{"formula": "(10-10)-oriented Sr2Mg6Zn3 surface", "sg": "P-62m", "case": "14.7 Å thick film", "xc": "HSE", "work function [eV]": 3.2}
{"formula": "Mo7CrN8", "sg": "P3m1", "case": "F_N (site 4 of 4), 4.17% F substitution", "xc": "PBEsol+DMFT", "maximum long-time d-shell magnetic moment in the paramagnetic phase [μ_B]": 0.534, "max. d-shell μ_inst [μ_B]": 1.942}
{"formula": "Sr2Bi2O2S3", "sg": "C2/m", "xc": "GGA-PBEsol", "lowest zone-center optical phonon frequency (negative if imaginary) [cm-1]": 54.58}
{"formula": "Ba2HfSe4", "sg": "I4/mmm", "xc": "BEEF-vdW", "remark": "doubtful: it includes the strain energy of another functional's geometry", "ΔH_f [eV/atom]": -1.8}
{"formula": "(100)-oriented Mg4RhCu surface", "sg": "I422", "case": "12.6 Å thick film", "xc": "rMS-RPBEl", "work function [eV]": 3.3}
{"formula": "Fe3Al2Si3", "sg": "P-1", "case": "W_Al (15-fold site), 1 out of 8", "xc": "HLE17", "remark": "doubtful: the moment doesn't fit the electron count, so bands are partly filled on this k-mesh", "total spin magnetic moment of the cell [μ_B]": 2.892, "largest local spin magnetic moment μ_spin [μ_B]": 1.735}
{"formula": "RhNi4CuAl6", "sg": "Amm2", "xc": "BEEF-vdW", "density of states N(E) averaged over approximately E_F ± 0.4 eV [states/eV per atom]": 0.385}
{"formula": "Zr3Ti3CoSe2", "sg": "P-62m", "xc": "HSE", "K_0 [GPa]": 144}
{"formula": "HfZrAl", "sg": "P63/mmc", "xc": "r²SCAN", "ρ_calc [g/cm^3]": 8.151, "mean distance to the closest neighbouring atom [Å]": 2.856, "lattice constant a [Å]": 4.857, "unit-cell edge length c [Å]": 5.918, "mean bond length at the Zr site for 11-fold coordination [Å]": 3.132, "mean bond length at the Hf site for 11-fold coordination [Å]": 3.032}
{"formula": "PdNiCu2", "sg": "R-3m", "case": "(10-10) surface, 6.7 Å film", "xc": "GGA-PBEsol", "magnetic moment [μB/atom]": 0.1}
{"formula": "LaNiGe", "sg": "P4/nmm", "case": "(100) surface, 10.5 Å film", "xc": "r²SCAN", "specific surface energy [J m-2]": 1.1}
{"formula": "(110)-oriented TiAu2Al surface", "sg": "P4/mmm", "case": "8.6 Å thick film", "xc": "GGA-PBEsol", "specific surface energy [J m-2]": 1.3}